## CaSmPd2As2 (space group P-3m1, trigonal)
PET-OMat-S (machine-learned potential) results
E_form: -1.08 eV per atom

## ZnHfO3 (space group R3c)
GGA-PBEsol results
remark: doubtful
compression modulus: 188 GPa